{"formula": "Ti2TaMoC3", "sg": "P-1", "xc": "PET-MAD-S 1.6 (machine-learned potential)", "shear sound speed (polycrystalline) [km s⁻¹]": 3.680, "Debye temperature ΘD from the average sound velocity [K]": 534.9}
{"formula": "Cd2HfSnO6", "sg": "P21/c", "xc": "SevenNet-0 (machine-learned potential)", "shear sound speed (polycrystalline) [km s⁻¹]": 2.941, "Debye temperature ΘD from the average sound velocity [K]": 419.9}
{"formula": "Cu2AgTaSSe3", "sg": "Cm", "xc": "r2SCAN", "shear sound speed (polycrystalline) [km s⁻¹]": 1.774, "Debye temperature ΘD from the average sound velocity [K]": 202.4}
{"formula": "VCo3Ni3", "sg": "P63/m", "xc": "PBEsol", "shear sound speed (polycrystalline) [km s⁻¹]": 3.495, "Debye temperature ΘD from the average sound velocity [K]": 529.2}
{"formula": "LiUFe4P4", "sg": "Cmmm", "xc": "SevenNet-0 (machine-learned potential)", "shear sound speed (polycrystalline) [km s⁻¹]": 2.601, "Debye temperature ΘD from the average sound velocity [K]": 369.0}
{"formula": "Sc6Ir3RhCu2", "sg": "Cm", "xc": "SevenNet-0 (machine-learned potential)", "shear sound speed (polycrystalline) [km s⁻¹]": 1.628, "Debye temperature ΘD from the average sound velocity [K]": 213.2}
{"formula": "CrRh", "sg": "Cmmm", "xc": "PBEsol", "shear sound speed (polycrystalline) [km s⁻¹]": 2.798, "Debye temperature ΘD from the average sound velocity [K]": 405.1}
{"formula": "SnPb5SeTe3S2", "sg": "Pm", "xc": "PET-OMat-S (machine-learned potential)", "shear sound speed (polycrystalline) [km s⁻¹]": 1.375, "Debye temperature ΘD from the average sound velocity [K]": 142.4}
{"formula": "Sc8FeRu3Pd4", "sg": "I4/mmm", "xc": "SevenNet-0 (machine-learned potential)", "shear sound speed (polycrystalline) [km s⁻¹]": 1.560, "Debye temperature ΘD from the average sound velocity [K]": 205.0}
{"formula": "Ca3Y3P3TeS2", "sg": "Cm", "xc": "MACE-MPA-0 (machine-learned potential)", "shear sound speed (polycrystalline) [km s⁻¹]": 3.357, "Debye temperature ΘD from the average sound velocity [K]": 379.5}
{"formula": "Ta4VRe6Si", "sg": "Amm2", "xc": "PET-MAD-S 1.6 (machine-learned potential)", "shear sound speed (polycrystalline) [km s⁻¹]": 2.478, "Debye temperature ΘD from the average sound velocity [K]": 331.1}
{"formula": "MnRuIn2Sn2", "sg": "P4212", "xc": "MACE-MPA-0 (machine-learned potential)", "shear sound speed (polycrystalline) [km s⁻¹]": 2.096, "Debye temperature ΘD from the average sound velocity [K]": 255.0}